DFT results

| Formula | Symmetry | Case | Method | Remark | Result |
|---|---|---|---|---|---|
| bare Ru(0001) versus amorphous Si3N4 with 4.3 F and 4.3 NH per nm² | - | initial uptake of tricarbonyl(trimethylenemethane)ruthenium after the inhibitor aniline (100 Pa; a layer with a one-molecule gap in each cell wherever it stays), p_precursor = 10 Pa | transition-state theory on r²SCAN+rVV10 (no better than guessing on published processes) | this method missed its lab check on sticking probabilities; first steps on ideal surfaces, not a film's selectivity; one patch of a glass that a learned potential made; the slab has a lower form; this approach missed its lab check on selectivity; uptake on Ru(0001) may be too high; uptake on fluorinated Si3N4 may be too low | log10 of the uptake rate on Ru(0001) over that on fluorinated Si3N4 (150 °C) 15.0 |
| elemental silicon-I | - | Ge_i, net magnetization 1 μB (q = +1), 0 μB (q = 0), metastable geometry for q = +1 | HSE06 | one charge is never the lowest (negative U); such energies were too low in their lab check | vertical transition energy for radiative electron capture, initial charge state +1 0.50 eV; E_opt (vertical), electron photoionization to the conduction band from charge 0 1.09 eV; vertical photoionisation energy for hole release from charge state +1 0.64 eV |
| substitutional Mo–Se vacancy complex, with Mo at the W site, in freestanding monolayer 2H-WSe2 | - | - | rev-vdW-DF2 | a lower bound, as the guest's own compounds aren't counted; not checked against measurements | formation energy of the neutral defect, W-rich, relative to body-centred cubic Mo 1.59 eV; formation energy of the neutral defect, Se-rich, relative to body-centred cubic Mo 0.85 eV |
| L12 scandium trialuminide | - | Re_Al | RPBE | not checked against measurements | lowest eigenvalue of the elastic dipole tensor (positive for lattice expansion) -1.5 eV; intermediate eigenvalue of the elastic dipole tensor (positive for lattice expansion) -1.5 eV; largest eigenvalue of the defect force-dipole tensor (positive when the defect expands the lattice) 0.7 eV |
| amorphous InGaZnO4 | - | O atom (bonded to 1 Ga and 2 Zn at 1.86 to 1.98 Å), defect-free, melt-quenched sample 6 | HSE06 on r²SCAN geometries | such values missed their lab check; a learned potential made the glass | C_Q(¹⁷O) -3.41 MHz |
| gas-phase dissociative electron attachment e⁻ + SnMe2I → SnMeI⁻ + CH3 | - | - | CCSD(T)//ωB97X-D3(BJ) | not checked against measurements | thermochemical threshold Eth(0 K) -0.03 eV |
| NiPdP | P-62m | r2SCAN structure | LAK + Boltzmann transport with a constant mean free path | the same calculation in r2SCAN missed its lab check; a component's sign depends on the scattering that is assumed | ordinary Hall coefficient for B ∥ a and ωcτ ≪ 1 at 295 K (RH < 0 for electrons) 0.770 ×10⁻¹⁰ m³/C; initial slope dρ_H/dB of the ordinary Hall resistivity at 295 K for B ∥ c (negative if electron-like) 0.199 ×10⁻¹⁰ m³/C; direction-averaged ordinary low-field Hall coefficient RH at 295 K (negative for electrons) 0.580 ×10⁻¹⁰ m³/C |
| gaseous iPrOH⁺ | - | doublet, cation of: isopropanol | ωB97X-D3(BJ) | - | shortest bond distance r(C–H) 1.086 Å; longest C–H bond distance 1.097 Å; shortest carbon–carbon bond length 1.497 Å; largest bonded C–C distance 1.781 Å; bond length between C and O 1.330 Å; bond length between O and H 0.975 Å |